{"formula": "rhodium silicide", "sg": "Pnma, orthorhombic", "case": "Co dissolved, rich limits set by the pure elements or spontaneous vacancies, ignoring other compounds", "xc": "optB86b-vdW on r2SCAN geometries", "remark": "the same calculation in r2SCAN missed its lab check; this route is in doubt", "equilibrium activation energy of diffusion by Rh vacancies, from its most stable site (Rh-rich) [eV]": 5.52, "equilibrium activation energy of diffusion by Rh vacancies, from its most stable site (Si-rich) [eV]": 3.95}
{"formula": "rhodium aluminide", "sg": "Pm-3m, cubic", "case": "La dissolved, rich limits set by the pure elements or spontaneous vacancies, ignoring other compounds", "xc": "DFT-r2SCAN", "remark": "this method missed its lab check; may not be converged with the cell's size; this route is in doubt", "equilibrium activation energy of diffusion by Rh vacancies, from its most stable site (Rh-rich) [eV]": 9.06, "equilibrium activation energy of diffusion by Rh vacancies, from its most stable site (Al-rich) [eV]": 3.71}